According to r2SCAN, Hf1 O7 Pb1 Si2 (space group C2, no. 5) has a m*_DOS (electrons) of 1.3 m_0, a 300 K effective density of conduction-band states N_C of 3.8e+19 per cm³, an energy offset of the second conduction band from the first of 1.18 eV, an effective mass of holes of 2.3 m_0, an effective hole mass for density of states calculations of 4.5 m_0 and a valence band effective density of states N_v at 300 K of 2.4e+20 per cm³. According to r2SCAN, Cu2S2O7 (space group C2/c) has a m*_DOS (electrons) of 0.76 m_0, a 300 K effective density of conduction-band states N_C of 1.7e+19 per cm³, an energy offset of the second conduction band from the first of 1.30 eV, an effective mass of holes of 6.9 m_0, an effective hole mass for density of states calculations of 7.2 m_0 and a valence band effective density of states N_v at 300 K of 4.8e+20 per cm³. According to r2SCAN+rVV10, C13H11ClO3 (space group P21, no. 4) has a m*_DOS (electrons) of 6.8 m_0, a 300 K effective density of conduction-band states N_C of 4.4e+20 per cm³, an energy offset of the second conduction band from the first of 0.00 eV, an effective mass of holes of 12 m_0, an effective hole mass for density of states calculations of 8.5 m_0 and a valence band effective density of states N_v at 300 K of 6.2e+20 per cm³. According to r2SCAN, Rb3PdF5 (space group P4/mbm) has a m*_DOS (electrons) of 35 m_0, a 300 K effective density of conduction-band states N_C of 5.2e+21 per cm³, an energy offset of the second conduction band from the first of 0.00 eV, an effective mass of holes of 43 m_0, an effective hole mass for density of states calculations of 40 m_0 and a valence band effective density of states N_v at 300 K of 6.4e+21 per cm³. According to r2SCAN+rVV10, Ca1 K2 Np1 Te4 (space group P2/m, no. 10) has a m*_DOS (electrons) of 7.9 m_0, a 300 K effective density of conduction-band states N_C of 5.6e+20 per cm³, an energy of the next same-spin conduction band above the lowest conduction band of 0.00 eV, an effective mass of holes of 1.1 m_0, an effective hole mass for density of states calculations of 1.5 m_0 and a valence band effective density of states N_v at 300 K of 4.5e+19 per cm³. At the r2SCAN level, Gd1 Lu1 O3 (space group Pnma, no. 62) shows a m*_DOS (electrons) of 28 m_0, a 300 K effective density of conduction-band states N_C of 3.7e+21 per cm³, an energy of the next same-spin conduction band above the lowest conduction band of 0.00 eV, an effective mass of holes of 1.9 m_0, an effective hole mass for density of states calculations of 1.9 m_0 and a valence band effective density of states N_v at 300 K of 6.8e+19 per cm³. At the r2SCAN level, Ba1 O8 Rh1 V2 (space group P-3, no. 147) shows a m*_DOS (electrons) of 18 m_0, a 300 K effective density of conduction-band states N_C of 1.9e+21 per cm³, an energy of the next same-spin conduction band above the lowest conduction band of 1.75 eV, an effective mass of holes of 7.2 m_0, an effective hole mass for density of states calculations of 13 m_0 and a valence band effective density of states N_v at 300 K of 1.2e+21 per cm³. At the r2SCAN+rVV10 level, P2 S6 Sr1 (space group C2/c, no. 15) shows a m*_DOS (electrons) of 4.9 m_0, a 300 K effective density of conduction-band states N_C of 2.7e+20 per cm³, an energy offset of the second conduction band from the first of 0.00 eV, an effective mass of holes of 1.4 m_0, an effective hole mass for density of states calculations of 2.5 m_0 and a valence band effective density of states N_v at 300 K of 9.8e+19 per cm³. At the r2SCAN+rVV10 level, Ca(O2)2 (calcium superoxide) (space group P2/m, no. 10) shows a m*_DOS (electrons) of 24 m_0, a 300 K effective density of conduction-band states N_C of 3e+21 per cm³, an energy of the next same-spin conduction band above the lowest conduction band of 0.01 eV, an effective mass of holes of 1.9 m_0, an effective hole mass for density of states calculations of 5.0 m_0 and a valence band effective density of states N_v at 300 K of 2.8e+20 per cm³. At the r2SCAN level, Sr(BH4)2 (space group Pbcn) shows a m*_DOS (electrons) of 1.8 m_0, a 300 K effective density of conduction-band states N_C of 5.9e+19 per cm³, an energy offset of the second conduction band from the first of 0.00 eV, an effective mass of holes of 1.9 m_0, an effective hole mass for density of states calculations of 1.6 m_0 and a valence band effective density of states N_v at 300 K of 5.1e+19 per cm³. According to r2SCAN+rVV10, Ag1 Cl8 Cs3 Hg2 (space group P-3m1, no. 164) has a m*_DOS (electrons) of 0.45 m_0, a 300 K effective density of conduction-band states N_C of 7.7e+18 per cm³, an energy offset of the second conduction band from the first of 0.84 eV, an effective mass of holes of 2.5 m_0, an effective hole mass for density of states calculations of 11 m_0 and a valence band effective density of states N_v at 300 K of 8.8e+20 per cm³. According to r2SCAN+rVV10, Cs1 Na1 Te2 Zn1 (space group C2/c, no. 15) has a m*_DOS (electrons) of 0.44 m_0, a 300 K effective density of conduction-band states N_C of 7.2e+18 per cm³, an energy offset of the second conduction band from the first of 0.37 eV, an effective mass of holes of 0.86 m_0, an effective hole mass for density of states calculations of 0.93 m_0 and a valence band effective density of states N_v at 300 K of 2.2e+19 per cm³. According to r2SCAN, C2 Cu1 Na1 (space group P4/mmm, no. 123) has a m*_DOS (electrons) of 0.69 m_0, a 300 K effective density of conduction-band states N_C of 1.4e+19 per cm³, an energy offset of the second conduction band from the first of 3.71 eV, an effective mass of holes of 1.6 m_0, an effective hole mass for density of states calculations of 2.0 m_0 and a valence band effective density of states N_v at 300 K of 7.3e+19 per cm³. According to r2SCAN+rVV10, PbO (lead(II) oxide) (space group Imm2, no. 44) has a m*_DOS (electrons) of 0.56 m_0, a 300 K effective density of conduction-band states N_C of 1e+19 per cm³, an energy offset of the second conduction band from the first of 1.04 eV, an effective mass of holes of 1.1 m_0, an effective hole mass for density of states calculations of 1.7 m_0 and a valence band effective density of states N_v at 300 K of 5.4e+19 per cm³. At the r2SCAN level, B2 Na2 Se7 (space group C2/c, no. 15) shows a m*_DOS (electrons) of 1.6 m_0, a 300 K effective density of conduction-band states N_C of 5.2e+19 per cm³, an energy offset of the second conduction band from the first of 0.26 eV, an effective mass of holes of 1.8 m_0, an effective hole mass for density of states calculations of 2.3 m_0 and a valence band effective density of states N_v at 300 K of 8.9e+19 per cm³. At the r2SCAN+U level, Ca1 F4 V1 (space group I41md, no. 109) shows a m*_DOS (electrons) of 0.37 m_0, a 300 K effective density of conduction-band states N_C of 5.6e+18 per cm³, an energy of the next same-spin conduction band above the lowest conduction band of 1.03 eV, an E_CBM(opposite spin) − E_CBM of 0.36 eV, an effective mass of holes of 32 m_0 and an effective hole mass for density of states calculations of 20 m_0.